Computed values

We ran MS-B86bl on Hg$_{2}$AgInSe$_{4}$ in #121 and found that its formation energy is -0.27 eV atom⁻¹.

We ran HSE06 on NbGa in Cmcm (-1.5% biaxial strain in the (010) plane, other dimensions held) and found that its computed band gap E$_{g}$ is 0.00 eV.

When La6BiSe12 in R-3 is calculated with PBEsol (remark: without LO-TO splitting), the highest optical phonon frequency at Γ is 186 1/cm.

When ordered VS0.5Se0.5Te in P3m1 is calculated with HSE06, the DOS within ~0.2 eV of E$_{F}$ is 0.321 states/eV per atom, the degree of spin polarisation around E$_{F}$ is 48.78 % and the maximum site-projected spin moment is 1.722 μ_B.